Computed values

When intermetallic Pt4Pd3Au5 [Cm] is calculated with PBEsol (remark: doubtful), the ΔH_mix relative to PtPd2 (P-3m1) and PtAu2 (P-3m1) is -24.59 meV/atom.